Calculated properties

Crystal; System; Functional; Remark; Result
transition state of the gas-phase oxidative addition Rh(MeCp) + SiH2Cl2 → Rh(SiH2Cl)(MeCp)Cl; step 2 of 2 along the singlet reaction coordinate; ωB97X-D3(BJ); -; "magnitude of ν_imag 103 1/cm; Rh–Cl bond length (additional bond between the reactants) 2.47 angstrom; Rh-Cl MBO (additional reactant–reactant bond) 0.42; Hirshfeld group charge Q of the atoms originating from the first reactant 0.19 e"
the transition state of the gas-phase ligand exchange MoOCl4 + SiH2Cl2 → MoH(O)Cl3 + SiHCl3; singlet path; ωB97X-D3(BJ); -; "magnitude of ν_imag 92 1/cm; Mo–Si bond length (additional bond between the reactants) 3.05 angstrom; Mo-Si MBO (additional reactant–reactant bond) 0.23; Hirshfeld group charge Q of the atoms originating from the first reactant 0.08 e"
activated complex through which Si(OCH3)4 and BH3 exchange ligands in the gas phase to form SiH(OCH3)3 and BH2OCH3; singlet pathway; ωB97X-D3(BJ); -; "magnitude of ν_imag 185 1/cm; Si–B bond length (additional bond between the reactants) 2.40 angstrom; Si-B MBO (additional reactant–reactant bond) 0.23; Hirshfeld group charge Q of the atoms originating from the first reactant 0.11 e"
transition state of the gas-phase ligand exchange SiH3N(CH3)2 + Al(C2H5)3 → SiH3CH2CH3 + Al(N(CH3)2)(C2H5)2; singlet pathway; ωB97X-D3(BJ); -; "magnitude of ν_imag 260 1/cm; Si–Al bond length (additional bond between the reactants) 2.77 angstrom; Si-Al MBO (additional reactant–reactant bond) 0.18; Hirshfeld group charge Q of the atoms originating from the first reactant -0.03 e"
the transition state of the gas-phase oxygen transfer Ir(acac) + N2O → IrO(acac) + N2; "singlet path; acac: acetylacetonate"; ωB97X-D3(BJ); -; "magnitude of ν_imag 197 1/cm; length of the shorter additional bond between the reactants (Ir-N) 1.96 angstrom; bond order (Mayer) of the shorter extra iridium–nitrogen bond joining the two reactants 0.74; Ir–N bond length for the longer additional bond between the two reactants 3.00 angstrom; Ir-N Mayer bond index for the longer of the additional bonds between the reactant fragments 0.23; Hirshfeld group charge Q of the atoms originating from the first reactant 0.30 e"
the transition state of the gas-phase reaction Al(CH3CH(CH3)O)(CH3)2 + Si(OOH)(OSiH3)3 → Al(OOSi(OSiH3)3)(CH3CH(CH3)O)(CH3) + CH4; "singlet path; second reactant: a molecular model of a hydroperoxide; surface modeled: silica"; ωB97X-D3(BJ); another of the model's groups binds in the highest saddle, which may lie too low; "magnitude of ν_imag 1189 1/cm; Al–H bond length (additional bond between the reactants) 1.84 angstrom; Al-H MBO (additional reactant–reactant bond) 0.14; Al–O bond length (additional bond between the reactants) 1.87 angstrom; Al-O MBO (additional reactant–reactant bond) 0.61; O–Si bond length (additional bond between the reactants) 1.95 angstrom"
gas-phase RhCl(CO) + H2 → RhH2Cl(CO) oxidative addition transition state; singlet pathway; ωB97X-D3(BJ); spin-contaminated; "magnitude of ν_imag 39 1/cm; Hirshfeld group charge Q of the atoms originating from the first reactant 0.00 e"
transition structure for the gas-phase conversion of H2O and Si(OCH3)(OSiH3)3 into Si(OH)(OSiH3)3 and CH3OH; "singlet path; second reactant: a molecular model of a methoxy group; surface modeled: silica"; ωB97X-D3(BJ); -; "magnitude of ν_imag 161 1/cm; Hirshfeld group charge Q of the atoms originating from the first reactant 0.39 e"
the transition state of the gas-phase reaction Hf(CH3O)(MeCp)2(CH3) + cyclo[NHSiH2NHSiH2] → Hf(cyclo[NSiH2NHSiH2])(MeCp)2(CH3) + CH3OH; "singlet path; second reactant: a molecular model of a silazane ring of two Si; surface modeled: silicon nitride"; ωB97X-D3(BJ); -; "magnitude of ν_imag 818 1/cm; Hirshfeld group charge Q of the atoms originating from the first reactant 0.08 e"
transition state for the gas-phase protolysis reaction ScBr3 + HCOOH → Sc(HCOO)Br2 + HBr; singlet pathway; ωB97X-D3(BJ); -; "magnitude of ν_imag 266 1/cm; Hirshfeld group charge Q of the atoms originating from the first reactant 0.06 e"
activated complex through which TiF4 and Al(C2H5)3 exchange ligands in the gas phase to form Ti(C2H5)F3 and Al(C2H5)2F; step 2 of 2 along the singlet reaction coordinate; ωB97X-D3(BJ); -; "magnitude of ν_imag 53 1/cm; Hirshfeld group charge Q of the atoms originating from the first reactant -0.29 e"
gas-phase Ru(CO)3 + CH3CH2I → Ru(C2H5)I(CO)3 oxidative addition transition state; singlet pathway; ωB97X-D3(BJ); -; "magnitude of ν_imag 101 1/cm; Ru–H bond length (additional bond between the reactants) 1.78 angstrom; Ru-H MBO (additional reactant–reactant bond) 0.35; Hirshfeld group charge Q of the atoms originating from the first reactant -0.02 e"
transition structure for the gas-phase conversion of CH3CH2SH and Si(CH3)(OSiH3)3 into CH4 and Si(OSiH3)3(SCH2CH3); "singlet path; second reactant: a molecular model of a methyl; surface modeled: a low-k organosilicate"; ωB97X-D3(BJ); -; "magnitude of ν_imag 1111 1/cm; H–Si bond length (additional bond between the reactants) 1.78 angstrom; H-Si MBO (additional reactant–reactant bond) 0.19; Hirshfeld group charge Q of the atoms originating from the first reactant 0.00 e"
the transition state of the gas-phase silylation TiF4 + Si2Cl6 → Ti(SiCl3)F3 + SiCl3F; singlet path; ωB97X-D3(BJ); -; "magnitude of ν_imag 86 1/cm; Ti–Cl bond length (additional bond between the reactants) 2.33 angstrom; Ti-Cl MBO (additional reactant–reactant bond) 0.72; Hirshfeld group charge Q of the atoms originating from the first reactant -0.14 e"
activated complex through which MoF6 and AlH(CH3)2 exchange ligands in the gas phase to form MoHF5 and Al(CH3)2F; step 2 of 2 along the singlet reaction coordinate; ωB97X-D3(BJ); -; "magnitude of ν_imag 90 1/cm; Hirshfeld group charge Q of the atoms originating from the first reactant -0.23 e"
transition state for the gas-phase protolysis reaction RhCl(PF3)2 + N2H4 → Rh(NH2NH)(PF3)2 + HCl; step 1 of 2 along the singlet reaction coordinate; ωB97X-D3(BJ); -; "magnitude of ν_imag 48 1/cm; Cl–H bond length (additional bond between the reactants) 2.07 angstrom; Cl-H MBO (additional reactant–reactant bond) 0.21; Hirshfeld group charge Q of the atoms originating from the first reactant -0.33 e"
transition state of the gas-phase reaction RuCp2 + Si(NH2)4 → Ru(NH2)Cp + Si(NH2)3(cyclo[CHCHCHCHCH]); "singlet path, step 1 of 2; second reactant: a molecular model of an amino group; surface modeled: silicon nitride"; ωB97X-D3(BJ); another of the model's groups binds in the highest saddle, which may lie too low; "magnitude of ν_imag 107 1/cm; Hirshfeld group charge Q of the atoms originating from the first reactant 0.17 e"
transition state of the gas-phase oxidative addition Ir(MeCp) + CH4 → IrH(MeCp)(CH3); step 2 of 2 along the singlet reaction coordinate; ωB97X-D3(BJ); -; "magnitude of ν_imag 185 1/cm; Ir–H bond length (additional bond between the reactants) 1.97 angstrom; Ir-H MBO (additional reactant–reactant bond) 0.20; Hirshfeld group charge Q of the atoms originating from the first reactant -0.12 e"
the transition state of the gas-phase oxidative addition MoHCp(CO)2 + NH3 → MoH2(NH2)Cp(CO)2; singlet path; ωB97X-D3(BJ); -; "magnitude of ν_imag 1086 1/cm; Hirshfeld group charge Q of the atoms originating from the first reactant 0.14 e"
the transition state of the gas-phase ligand exchange TiBr4 + Al(CH3)3 → Ti(CH3)Br3 + Al(CH3)2Br; singlet path, step 1 of 2; ωB97X-D3(BJ); -; "magnitude of ν_imag 80 1/cm; Hirshfeld group charge Q of the atoms originating from the first reactant 0.20 e"
the transition state of the gas-phase abstraction Pt(CH3)2(CO)2 + H → Pt(CH2)(CH3)(CO)2 + H2; doublet path; ωB97X-D3(BJ); -; "magnitude of ν_imag 1497 1/cm; Hirshfeld group charge Q of the atoms originating from the first reactant 0.04 e; N_α − N_β on the first reactant fragment 0.57"
transition state of the gas-phase protolysis Ru(EtCp)(dmpd) + HCl → Ru(EtCp)Cl + Hdmpd; "singlet path, step 1 of 2; Hdmpd: 2,4-dimethyl-1,3-pentadiene, dmpd: 2,4-dimethylpentadienyl"; ωB97X-D3(BJ); -; "magnitude of ν_imag 681 1/cm; Ru–H bond length (additional bond between the reactants) 1.92 angstrom; Ru-H MBO (additional reactant–reactant bond) 0.21; Hirshfeld group charge Q of the atoms originating from the first reactant 0.45 e"
gas-phase W(CO)5 + SiH2Cl2 → WH(SiHCl2)(CO)5 oxidative addition transition state; singlet pathway; ωB97X-D3(BJ); -; "magnitude of ν_imag 181 1/cm; Hirshfeld group charge Q of the atoms originating from the first reactant -0.13 e"
transition state of the gas-phase ligand exchange RuCp2 + AlH3 → RuHCp + AlH2Cp; step 1 of 2 along the singlet reaction coordinate; ωB97X-D3(BJ); -; "magnitude of ν_imag 392 1/cm; Ru–Al bond length (additional bond between the reactants) 2.91 angstrom; Ru-Al MBO (additional reactant–reactant bond) 0.23; Hirshfeld group charge Q of the atoms originating from the first reactant 0.27 e"